Simulation summary

## diamond(100)-(2×1) with H on both atoms of every dimer, one each, etch step (*C)2(*CH)CH + H2O2(g) → (*C)2CH(OH) + *CH(OH) (H2O2 breaking the C-C dimer bond), 1.01 nm² cell
RPBE//r²SCAN+rVV10 results
remark: not checked against measurements
ΔE from the separated reactants to the product: 0.96 eV
lowest reaction energy found among the sites, separated reactants to product: 0.63 eV

## surface reaction HCOOH_ads → HCOO_ads + H_ads on Rh(111) with 3.0 × 10¹⁴ cm⁻² of preadsorbed CH<sub>2</sub>CHCH<sub>2</sub>, 1.01 nm² cell
r²SCAN+rVV10//rev-vdW-DF2 results
remark: not checked against measurements; the slab's lower magnetic state isn't used
ΔE<sub>r</sub> (each adsorbed species calculated separately): -0.97 eV

## CH<sub>3</sub>CH<sub>2</sub>CH<sub>2</sub>CH(ads) → CH<sub>3</sub>CH<sub>2</sub>CH<sub>2</sub>C(ads) + H(ads) on the Ir(100) surface
RPBE//rev-vdW-DF2 results
remark: not checked against measurements
ΔE<sub>r</sub> (each adsorbed species calculated separately): -0.61 eV

## reaction Zr(CH2)* → Zr* + CH2* on Al-terminated D023-ZrAl3(110)
optB88-vdW//rev-vdW-DF2 results
remark: this method puts whole depositions too far uphill
ΔE<sub>r</sub> (each adsorbed species calculated separately): -0.02 eV

## SiFI2(ads) → SiI2(ads) + F(ads) on CoSi2(110) with mixed Co/Si termination
rev-vdW-DF2 results
remark: not checked against measurements; an adsorbate has partly split
ΔE<sub>r</sub> (each adsorbed species calculated separately): 0.27 eV

## hydroxylated α-Al<sub>2</sub>O<sub>3</sub>(0001) with 15.3 bridging OH per nm², reaction O-H* + (O)2Si(OEt)2* → (O)3Si(OEt)* + EtOH (later ligand exchange; following O-H* + Si(OEt)4 → O-Si(OEt)3* + EtOH and then O-H* + O-Si(OEt)3* → (O)2Si(OEt)2* + EtOH; the grafted Si is bonded to two O of the surface), 1.37 nm² cell
rev-vdW-DF2//r²SCAN+rVV10 results
remark: not checked against measurements
reaction energy to the separated products: 0.97 eV
reaction energy to the infinitely separated products, at the most favorable site found: 0.90 eV
reaction energy to the bound products, pre-desorption: 0.53 eV
E<sub>des</sub> of the gas-phase product: 0.44 eV

## a-SiBCN containing 8 at.% H (Si<sub>28</sub>B<sub>24</sub>N<sub>54</sub>C<sub>8</sub>H<sub>10</sub> cell), reaction Si-N + HBr → Si-Br + H-N of one molecule with one Si-N bond, at one 1.77 Å bond picked for a low transition state and for a low product, with the attacked Si bonded to 3 N and 1 C, and the leaving N to 1 H, 1 B and 1 Si at angles of 108° and 146° to the bond
PBE0-D3(BJ) on r²SCAN+rVV10 geometries results
remark: the same calculation in r2SCAN+rVV10 missed its lab check on reaction energies; the glass is a bond-switching model; other bonds change too; this glass's gap and easiest reactions may be those of defects; the molecule splits at another bond first
E(product) − E(empty glass) − E(free molecule): -1.54 eV

## H<sub>2</sub>O<sub>2</sub>(ads) → OOH(ads) + H(ads) on the Pt(111) surface
r²SCAN+rVV10//rev-vdW-DF2 results
remark: not checked against measurements
ΔE<sub>r</sub> (each adsorbed species calculated separately): 0.01 eV

## the reaction Al(N(CH3)2)2(dmap)* → Al(N(CH3)2)(dmap)* + N(CH3)2* on Al-terminated Ni2Al3(10-11), dmap: 1-dimethylamino-2-propoxide
r²SCAN+rVV10//rev-vdW-DF2 results
remark: this method puts whole depositions too far uphill
ΔE<sub>r</sub> (each adsorbed species calculated separately): -0.49 eV

## amorphous Si<sub>40</sub>O<sub>70</sub> (SiOₓ, x = 1.75), reaction Si-O + H2 → Si-H + H-O of one molecule with one Si-O bond, at one 1.63 Å bond picked for a low product, with the attacked Si bonded to 4 O, and the leaving O to 2 Si at an angle of 139° to the bond
r²SCAN on r²SCAN+rVV10 geometries results
remark: the same calculation in r2SCAN+rVV10 missed its lab check on reaction energies; the glass is a bond-switching model
E(product) − E(empty glass) − E(free molecule): 0.49 eV

## the reaction Al(iPr-amd)Cl2* → AlCl2* + iPr-amd* on Al-terminated NiAl(100), iPr-amd: N,N'-diisopropylacetamidinate
optB88-vdW//rev-vdW-DF2 results
remark: this method puts whole depositions too far uphill
ΔE<sub>r</sub> (each adsorbed species calculated separately): -0.12 eV

## amorphous InGaZnO4, reaction In-O + HCl → In-Cl + H-O of one molecule with one In-O bond, mean over 3 typical bonds
r²SCAN on r²SCAN+rVV10 geometries results
remark: the same calculation in r2SCAN+rVV10 missed its lab check on reaction energies; a learned potential made the glass; the search is unsure in glasses with a metal; at some sites the attacked bond doesn't fully break
E(product) − E(empty glass) − E(free molecule): 1.23 eV

## the reaction SiH2I2* → SiH2I* + I* on Si-terminated MnP-type RhSi(011) (axes b < a < c) precovered with 4.4 PF3 per nm², 1.58 nm² cell
RPBE//rev-vdW-DF2 results
remark: not checked against measurements
ΔE<sub>r</sub> (each adsorbed species calculated separately): 0.93 eV

## amorphous Si<sub>36</sub>F<sub>8</sub>O<sub>68</sub> representing fluorosilicate glass (SiOF) with 7 at.% F, reaction Si-O + H2S → Si-SH + H-O of one molecule with one Si-O bond, lowest found in a search over such bonds
r²SCAN+rVV10 results
remark: this method missed its lab check on reaction energies; the glass is a bond-switching model
E(product) − E(empty glass) − E(free molecule): 0.10 eV

## hydroxylated m-HfO<sub>2</sub> (001) surface, bridging OH density 7.6 nm⁻², etch step *Hf + *OH + HF(g) + NH3(g) → *Hf-F + H2O(g) + NH3(g) (HF turning OH into H2O, with NH3 as the proton's relay), 1.06 nm² cell
rev-vdW-DF2//r²SCAN+rVV10 results
remark: not checked against measurements; the product is barely a minimum
energy of the adsorbed product state with respect to the separated reactants: -1.49 eV

## (101) surface of α-cristobalite SiO<sub>2</sub> with 4.9 Q³ silanols per nm², reaction O-InMe2* + H2O2 → O-InMe(OMe)* + H2O (oxidant's insertion; following O-H* + InMe3 → O-InMe2* + CH4; the grafted In is bonded to one O and one OH of the surface), 1.63 nm² cell
HSE06-D3(BJ)//r²SCAN+rVV10 with a CCSD(T) cluster correction results
remark: not checked against measurements; other bonds change too
net energy change from isolated reactants to isolated products: -2.85 eV
pre-desorption reaction energy E<sub>rxn</sub> (vs. separated reactants): -3.37 eV
E<sub>des</sub> of the gas-phase product: 0.52 eV

## reaction Al(C2H5)* → Al* + C2H5* on Al/Cu-terminated η2-CuAl(001) (axes b < c < a)
optB88-vdW//rev-vdW-DF2 results
remark: this method puts whole depositions too far uphill
ΔE<sub>r</sub> (each adsorbed species calculated separately): -0.24 eV

## β-Si3N4(0001) with 6.0 NH2 and 6.0 NH per nm², etch step (*N)2Si(OH)2 + H3PO4(g) → (*N)Si(OH)2(OPO(OH)2)···*NH (H3PO4 adding across the Si-N back bond; once the site has reacted with 1 H2O; the site also has a dative bond to *NH2), 1.50 nm² cell
RPBE//r²SCAN+rVV10 results
remark: not checked against measurements
ΔE from the separated reactants to the product: 0.40 eV

## the reaction Mo((CH3)3CN)(N(CH3)2)2* → Mo((CH3)3CN)(N(CH3)2)* + N(CH3)2* on Mo/N-terminated β-Mo2N(001)
RPBE//rev-vdW-DF2 results
remark: this method puts whole depositions too far uphill; the program warned about an electronic state
ΔE<sub>r</sub> (each adsorbed species calculated separately): -0.43 eV

## the reaction Ni(CO)* → Ni* + CO* on Ni-terminated δ-Ni2Si(100) (axes b < a < c) precovered with 15.3 Si per nm², 1.05 nm² cell
RPBE//rev-vdW-DF2 results
remark: this method puts whole depositions too far uphill; the surface itself rearranges
ΔE<sub>r</sub> (each adsorbed species calculated separately): 1.10 eV

## amorphous organosilica (SiCOH) with a quarter of its siloxane linkages replaced by Si-CH<sub>2</sub>-Si (represented by Si<sub>32</sub>C<sub>16</sub>O<sub>48</sub>H<sub>32</sub>), reaction Si-O + H2S → Si-SH + H-O of one molecule with one Si-O bond, at one 1.64 Å bond picked for a low transition state, with the attacked Si bonded to 3 O and 1 C, and the leaving O to 2 Si at an angle of 135° to the bond
rev-vdW-DF2 on r²SCAN+rVV10 geometries results
remark: the same calculation in r2SCAN+rVV10 missed its lab check on reaction energies; the glass is a bond-switching model
E(product) − E(empty glass) − E(free molecule): 0.64 eV

## Si(110), with one H on each top Si atom, etch step (*Si)(*SiH)2Si• + XeF2(g) → (*Si)(*SiH)2SiF + XeF(g) (the dangling bond taking F from XeF2), 1.25 nm² cell
rev-vdW-DF2//r²SCAN+rVV10 results
remark: not checked against measurements; other bonds change too
net energy change from isolated reactants to isolated products: -2.98 eV
energy change on forming the adsorbed products from the separated reactants: -5.75 eV
desorption energy E<sub>des</sub> of the volatile product: 2.77 eV

## Si<sub>0.5</sub>Ge<sub>0.5</sub>(100)-2×1 with one H saturating the dangling bond of each dimer atom, etch step (*Ge)(*Si)Si(OH)2 + H2O(g) + H2O(g) → (*Ge)Si(OH)3 + *SiH + H2O(g) (H2O breaking the Si-Si back bond, with a second H2O as the proton's relay; once the site has reacted with 1 H2O), at the Si that starts bonded to O at 1.64, O at 1.65, Si at 2.36 and Ge at 2.41 Å, whose 2.36 Å bond breaks, 1.22 nm² cell
rev-vdW-DF2//r²SCAN+rVV10 results
remark: not checked against measurements; one random arrangement of the alloy; other bonds change too
net energy change from isolated reactants to isolated products: -0.72 eV
energy change on forming the adsorbed products from the separated reactants: -1.95 eV
desorption energy E<sub>des</sub> of the volatile product: 1.23 eV

## Ti(CH<sub>3</sub>)Cl<sub>2</sub>* dissociation into Ti(CH<sub>3</sub>)Cl* and Cl* on the Si-terminated C49-TiSi<sub>2</sub>(021) surface (a < c < b)
RPBE//rev-vdW-DF2 results
remark: this method puts whole depositions too far uphill; the surface itself rearranges
ΔE<sub>r</sub> (each adsorbed species calculated separately): -0.48 eV

## borophosphosilicate glass with three B and two P to 14 Si (modelled as Si28B6P4O75), reaction P-O + CH3OH → P-OCH3 + H-O of one molecule with one P-O bond, at one 1.56 Å bond picked for a low transition state, with the attacked P bonded to 4 O, and the leaving O to 1 P and 1 Si at an angle of 147° to the bond
rev-vdW-DF2 on r²SCAN+rVV10 geometries results
remark: the same calculation in r2SCAN+rVV10 missed its lab check on reaction energies; the glass is a bond-switching model
E(product) − E(empty glass) − E(free molecule): -0.58 eV

## reaction Ru(tmm)(CO)2* → Ru(tmm)(CO)* + CO* on Al/Ru-terminated RuAl(110), tmm: trimethylenemethane
optB88-vdW//rev-vdW-DF2 results
remark: this method puts whole depositions too far uphill
ΔE<sub>r</sub> (each adsorbed species calculated separately): -0.38 eV

## silicon-rich hydrogenated amorphous silicon nitride (SiN:H) with 13% H (modelled as Si52N56H16), reaction Si-N + HCl → Si-Cl + H-N of one molecule with one Si-N bond, at one 1.76 Å bond picked for a low product, with the attacked Si bonded to 1 H, 2 N and 1 Si, and the leaving N to 3 Si at angles of 119° and 125° to the bond
r²SCAN+rVV10 results
remark: this method missed its lab check on reaction energies; the glass is a bond-switching model
E(product) − E(empty glass) − E(free molecule): -0.97 eV

## the reaction CH3OH* → CH2OH* + H* on Ru(10-15) precovered with 1.8 (Cp) per nm², 1.69 nm² cell
rev-vdW-DF2 results
remark: not checked against measurements
ΔE<sub>r</sub> (each adsorbed species calculated separately): -0.29 eV

## bare 4H polytype SiC(11-20), etch step SF6(g) → 4 F (each on 1 Si) + SF2 (on 1 C) (SF6 breaking its S-F bond), 1.07 nm² cell
HSE06-D3(BJ)//r²SCAN+rVV10 results
remark: not checked against measurements; its electronic state is in doubt
ΔE from the separated reactants to the product: -9.87 eV

## low-k organosilicate glass (SiCOH) with a 1:3 CH3:Si ratio (Si<sub>30</sub>C<sub>10</sub>O<sub>55</sub>H<sub>30</sub> supercell), reaction Si-CH3 + H2S → Si-SH + CH4 of one molecule with one Si-CH3 bond, at one 1.83 Å bond picked as typical, with the attacked Si bonded to 3 O and 1 C, and the leaving C to 3 H and 1 Si at angles of 110°, 111° and 112° to the bond
r²SCAN+rVV10 results
remark: this method missed its lab check on reaction energies; the glass is a bond-switching model
ΔE<sub>r</sub> (free gas + empty glass → reacted glass + free gaseous byproduct, < 0 if favorable): -0.62 eV

## MgSiO<sub>3</sub> with an amorphous structure, reaction Si-O + H2 → Si-H + H-O of one molecule with one Si-O bond, lowest found in a search over such bonds
PBE0-D3(BJ) on r²SCAN+rVV10 geometries results
remark: the same calculation in r2SCAN+rVV10 missed its lab check on reaction energies; a learned potential made the glass; the search is unsure in glasses with a metal
E(product) − E(empty glass) − E(free molecule): 0.28 eV

## ZrSiO<sub>4</sub> with an amorphous structure, reaction Si-O + NH3 → Si-NH2 + H-O of one molecule with one Si-O bond, at one 1.68 Å bond picked for a low product, with the attacked Si bonded to 4 O, and the leaving O to 1 Si and 2 Zr at angles of 101° and 129° to the bond
rev-vdW-DF2 on r²SCAN+rVV10 geometries results
remark: the same calculation in r2SCAN+rVV10 missed its lab check on reaction energies; a learned potential made the glass; other bonds change too; the search is unsure in glasses with a metal
E(product) − E(empty glass) − E(free molecule): -0.95 eV